1. La2MnIr4Ge3 (P-4m2, no. 115): r²SCAN elastic shear modulus 48.9 GPa, Young's modulus 133 GPa, lateral contraction ratio ν 0.36, mass per unit volume 11.7 g/cm^3, hydrostatic bulk modulus 154 GPa, universal anisotropy index A^U 0.25
2. HfFeCoB2 (I-4m2, no. 119): r²SCAN elastic shear modulus 146 GPa, Young's modulus 357 GPa, lateral contraction ratio ν 0.23, mass per unit volume 10.1 g/cm^3, hydrostatic bulk modulus 217 GPa, universal anisotropy index A^U 0.47
3. Li3YSe3 (R-3, no. 148): r²SCAN elastic shear modulus 26.7 GPa, Young's modulus 65.9 GPa, lateral contraction ratio ν 0.23, mass per unit volume 3.72 g/cm^3, hydrostatic bulk modulus 40.9 GPa, universal anisotropy index A^U 0.11
4. CaZr4N5 (Immm, no. 71): r²SCAN elastic shear modulus 160 GPa, Young's modulus 390 GPa, lateral contraction ratio ν 0.22, mass per unit volume 6.37 g/cm^3, hydrostatic bulk modulus 230 GPa, universal anisotropy index A^U 0.09
5. YRh2GaGe (I4mm, no. 107): r²SCAN elastic shear modulus 67.2 GPa, Young's modulus 174 GPa, lateral contraction ratio ν 0.29, mass per unit volume 8.29 g/cm^3, hydrostatic bulk modulus 139 GPa, universal anisotropy index A^U 0.19
6. Hf6MnAs2 (P-62m, no. 189): r²SCAN elastic shear modulus 71.0 GPa, Young's modulus 180 GPa, lateral contraction ratio ν 0.27, mass per unit volume 12.4 g/cm^3, hydrostatic bulk modulus 129 GPa, universal anisotropy index A^U 0.54
7. V3Rh2 (I4/mmm, no. 139): r²SCAN elastic shear modulus 66.9 GPa, Young's modulus 182 GPa, lateral contraction ratio ν 0.36, mass per unit volume 8.82 g/cm^3, hydrostatic bulk modulus 211 GPa, universal anisotropy index A^U 0.15
8. Ti3Si (P42/n, no. 86): r²SCAN elastic shear modulus 72.0 GPa, Young's modulus 183 GPa, lateral contraction ratio ν 0.27, mass per unit volume 4.35 g/cm^3, hydrostatic bulk modulus 132 GPa, universal anisotropy index A^U 0.05
9. Co3Sb(PO4)4 (Pm, no. 6): r2SCAN+U elastic shear modulus 46.7 GPa, Young's modulus 110 GPa, lateral contraction ratio ν 0.18, mass per unit volume 4.09 g/cm^3, hydrostatic bulk modulus 56.7 GPa, universal anisotropy index A^U 0.35
10. V4Mo3 (R-3m): r²SCAN elastic shear modulus 53.5 GPa, Young's modulus 149 GPa, lateral contraction ratio ν 0.39, mass per unit volume 8.24 g/cm^3, hydrostatic bulk modulus 228 GPa, universal anisotropy index A^U 2.2
11. skutterudite Sn3Ir2Se3: r²SCAN elastic shear modulus 60.8 GPa, Young's modulus 153 GPa, lateral contraction ratio ν 0.26, mass per unit volume 8.85 g/cm^3, hydrostatic bulk modulus 104 GPa, universal anisotropy index A^U 0.16 [observed: density = 9.054 g/cm³ (rhombohedral, calculated from X-ray cell)]
12. CuMg14NiO16 (Pmmm): r2SCAN+U elastic shear modulus 126 GPa, Young's modulus 302 GPa, lateral contraction ratio ν 0.20, mass per unit volume 4.01 g/cm^3, hydrostatic bulk modulus 170 GPa, universal anisotropy index A^U 0.16